DFT results

With r2SCAN meta-GGA, we obtain for rhombohedral intermetallic Ni₂PtSn₄ (R3̄m) a shear modulus of 52.2 GPa, a Young's modulus E of 136 GPa, a lateral contraction ratio ν of 0.30, a density of 9.77 g/cm3, a bulk modulus B of 116 GPa and a universal anisotropy index A^U of 0.37.
With r2SCAN meta-GGA, we obtain for hexagonal intermetallic CaY₂Cu₆ (P6/mmm) an enthalpy of formation of -0.17 eV per atom.